Calculated properties

MACE-MPA-0+D3(BJ) (machine-learned potential) run on HfO₈Si₂Sn (Immm) (remark: doubtful: the cell and its end members may not have kept one structure) finished: energy of mixing from SnSiO4 and HfSiO4 in the Cmmm structure = 4.149 meV/atom